Calculated properties

With GGA-PBEsol, we obtain for SrSn3 (space group R-3m) a shear modulus of elasticity of 19 GPa and a Young's modulus of elasticity of 50 GPa.

With r2SCANh, we obtain for tetragonal CaV4O9 (space group P4/n) a computed direct gap Eg^dir of 3.16 eV, a volumetric mass density of 3.75 g/cm^3 and an energy above the convex hull of competing phases of 4 meV/atom.

With r2SCAN meta-GGA, we obtain for shandite Ni3Sn2S2 a volumetric mass density of 6.95 g/cm^3, an E_coh of 4.16 eV/atom and a total DOS at the Fermi energy of 0.405 per eV per atom. Experimentally, it has a density of 6.97 g/cm³ (rhombohedral, calculated from X-ray cell).

Calculations on monoclinic YCu2Te3 (space group C2/m) with HSE06 hybrid DFT yield a volumetric mass density of 6.00 g/cm^3 and an energy above the convex hull of competing phases of 82 meV/atom.